Computed values

TASK gives a C dangling bond (backed by three Si, a C adatom over a second-layer C) with added Cl near the interface of SiO2 on the polar faces of 4H-SiC (0.4 Å into the amorphous SiO2 from interface 1, the Si face, (0001), of 4H-SiC against SiO2) (remark: one site in one model; shallow levels aren't counted; a lower structure may be missing; the passivant also bonds to other atoms; the defect moves or rebonds away from this site) a stable charge with the Fermi level at the VBM of 4H-SiC of 2 e and a stable charge with the Fermi level at the CBM of 4H-SiC of 0.00 e.